Compound  Functional  Remark  Result
W(110)/Pb-terminated PbTiO$_{3}$(100) (tetragonal perovskite structure) interface  r2SCAN+rVV10 with HSE06 band edges  -  electron injection barrier 0.55 eV
Fd-3m ZrW2(111) on P42/mnm ZnF2(101)  r2SCAN+rVV10 with HSE06 band edges  this method failed a lab check: a barrier's change between two metals on one substrate  electron injection barrier 0.98 eV; hole injection barrier 5.17 eV
ferroelectric orthorhombic HfO$_{2}$(100) on tetragonal MoO$_{2}$(001)  r2SCAN+rVV10  this method missed its lab check  bulk static ε$_{zz}$ of the film material (z along the film normal) 18.5; bulk-crystal electronic permittivity of the film material in the film's out-of-plane direction 4.67
NbCrN/Ge(100) stack  r2SCAN with HSE06 band edges  this method failed its lab check  electron injection barrier 0.55 eV; hole injection barrier 0.11 eV
interface of KTaO$_{3}$ with LaScO$_{3}$, coherently strained to (001)-oriented LaScO$_{3}$  a dielectric-dependent hybrid+SOC  -  ΔE$_{v}$ (KTaO$_{3}$ relative to LaScO$_{3}$) 0.062 eV; calculated band gap of KTaO$_{3}$ 3.646 eV; calculated band gap of LaScO$_{3}$ 6.168 eV
Rh3Te2 on AlGaN2(000-1)  r²SCAN  -  energy per unit interface area 2.17 J/m²
F-43m CdS(110) on P-4m2 AlInP2(100) [zincblende (110)]  r2SCAN+rVV10 with dielectric-dependent hybrid r2SCAN band edges  not checked against measurements  ΔE$_{v}$ (CdS relative to AlInP$_{2}$) -1.13 eV; ΔE$_{c}$ (CdS relative to AlInP$_{2}$) -0.90 eV
PdCoO$_{2}$(01-12) on BaGeO$_{3}$(001)  r2SCAN+rVV10  -  minimum atom–atom distance between film and substrate 1.93 angstrom; interface dipole Δ 1.93 eV
P-3m1 ZrS2(0001) on Pnma Sr2Si(001)  r2SCAN+rVV10  -  separation work 1.13 J/m²; minimum atom–atom distance between film and substrate 2.83 angstrom; interface dipole Δ 2.99 eV
GeF$_{2}$(100)/tetragonal ZrO$_{2}$(001) interface  r2SCAN+rVV10 with HSE06 band edges  -  ΔE$_{v}$ (GeF$_{2}$ relative to ZrO$_{2}$) 2.30 eV; ΔE$_{c}$ (GeF$_{2}$ relative to ZrO$_{2}$) 1.75 eV
CaSn3 on SiGe(001)  r²SCAN  -  energy per unit interface area 0.29 J/m²
Sn(101) on MgPd(110)  r2SCAN+rVV10  -  separation work 1.76 J/m²; minimum atom–atom distance between film and substrate 2.59 angstrom; work function of Sn minus that of MgPd -0.05 eV
Im-3m Cs(110) on P21/c As2Se3(010)  r2SCAN+rVV10  this method failed a lab check: work of separation  separation work 1.02 J/m²
Zr$_{5}$Si$_{3}$/Si(110) stack, with Sr segregation  r²SCAN  -  energy per unit interface area 0.75 J/m²
Si$_{3}$Ge(112) [diamond structure (110)]/CaPdF$_{6}$(01-12) interface  r2SCAN+rVV10 with HSE06 band edges  -  ΔE$_{v}$ (Si$_{3}$Ge relative to CaPdF$_{6}$) 3.20 eV; ΔE$_{c}$ (Si$_{3}$Ge relative to CaPdF$_{6}$) -0.41 eV
2D heterostructure SnSe$_{2}$/InSe  r2SCAN+rVV10  -  binding energy E$_{b}$ 11.91 meV Å⁻²; interlayer distance 3.516 angstrom; interface dipole Δ 0.023 eV
amorphous Zr0.8Ta0.2O2.1 on Si  r²SCAN  a learned potential made the glass; this method failed its lab check  mass density of the insulator 5.717 g/cm3; electronic dielectric constant of the gate insulator 4.377
amorphous Si0.9Al0.1O1.19N0.51 on 4H-SiC  dielectric-dependent PBE0  a learned potential made the glass  calculated insulator band gap 7.107 eV
VNi$_{2}$Ga/Si(111) stack  r2SCAN with HSE06 band edges  this method failed its lab check  electron injection barrier 0.41 eV; hole injection barrier 0.71 eV
NaHoS$_{2}$(10-11)/Dy$_{2}$O$_{3}$(110) interface  r2SCAN+rVV10 with HSE06 band edges  4f levels left out  ΔE$_{v}$ (NaHoS$_{2}$ relative to Dy$_{2}$O$_{3}$) 1.86 eV; ΔE$_{c}$ (NaHoS$_{2}$ relative to Dy$_{2}$O$_{3}$) -0.52 eV
BPO$_{4}$(100)/PbSe(100) interface  r2SCAN+rVV10 with HSE06 band edges  -  ΔE$_{v}$ (BPO$_{4}$ relative to PbSe) -7.32 eV
Co$_{2}$FeAl(100)/AlInN$_{2}$(100) [wurtzite (11-20)] contact  r2SCAN+rVV10 with HSE06 band edges  this method failed a lab check: a barrier's change between two metals on one substrate  electron injection barrier 0.32 eV; hole injection barrier 2.19 eV
Pt$_{6}$Si$_{5}$(001) on AlGaN$_{2}$(010) [wurtzite (10-10)]  r2SCAN+rVV10  this method failed a lab check: work of separation  separation work 2.25 J/m²
P4/nmm BaZrN2(001) on Pm-3m BaZrO3(100)  r2SCAN+rVV10  -  separation work 2.95 J/m²; minimum atom–atom distance between film and substrate 2.19 angstrom; interface dipole Δ -2.00 eV